DFT results

## cubic TaNb5 (F-43m, no. 216)
optB88-vdW results
formation enthalpy: 0.17 eV per atom

## monoclinic LaAg6Al6 (C2/m, no. 12)
DFT-r2SCAN results
near-Fermi-level density of states (DOS, window half-width ≈ 0.4 eV): 0.299 states/eV per atom

## Rb2RhF6 (P-3m1), (11-20) surface, 5.9 Å film
DFT-r2SCAN results
magnetic moment: 0.11 μB per atom

## hexagonal Nb2Mn3Ge (P63/mmc, no. 194), Ti-on-Nb substitution (Ti(Nb)), site fraction 1/12
DFT-PBEsol results
near-Fermi-level density of states (DOS, window half-width ≈ 0.4 eV): 1.071 states/eV per atom
spin polarization around the Fermi energy: 45.57 %
net μ_spin per cell: 15.66 Bohr magnetons
largest single-site spin moment (m_max): 1.042 Bohr magnetons

## hexagonal SrPd2Al (P63/mmc, no. 194)
OFR2 results
near-Fermi-level density of states (DOS, window half-width ≈ 0.4 eV): 0.436 states/eV per atom

## Fe2Rh3Au3Al4 (I4/mmm)
MACE-MPA-0 (machine-learned potential) results
remark: doubtful: it relaxed to a cell whose proportions differ from the given one's by over 8%
formation enthalpy: -0.42 eV per atom

## hexagonal PdWP2 (P63/mmc, no. 194)
vdW-DF3-opt2 results
remark: doubtful
near-Fermi-level density of states (DOS, window half-width ≈ 0.2 eV): 0.274 states/eV per atom

## monoclinic Ga3Al3PAs5 (Pm, no. 6), neutral Ga vacancy (V(Ga)) (next to 3 As and 1 P), 24 atoms per supercell
DFT (LDA) results
remark: doubtful
net μ_spin per cell: 0.000 Bohr magnetons
largest single-site spin moment (m_max): 0.000 Bohr magnetons

## monoclinic Ga3B3NAs5 (P2, no. 3), neutral B vacancy (V(B)) (next to 4 As), 24 atoms per supercell
DFT-r2SCAN results
average outward movement of the atoms coordinating the defect site: -0.009 angstrom
displacement d_max of the most displaced host atom: 0.204 angstrom

## ScPd2In7 (I4/mmm)
DFT-r2SCAN results
a: 4.555 angstrom
cell parameter along the c axis: 21.32 angstrom

## trigonal Pt5NiAl9 (P3m1, no. 156), neutral Al vacancy (V(Al)) (site 1 of 9), 45 atoms per supercell
vdW-DF-C09 results
near-Fermi-level density of states (DOS, window half-width ≈ 0.4 eV): 0.243 states/eV per atom

## rhombohedral Mn3WO6 (R-3, no. 148), neutral native O interstitial (O(i)), 40 atoms per supercell
DFT-HSE06 results
remark: not the ground state
displacement d_max of the most displaced host atom: 0.623 angstrom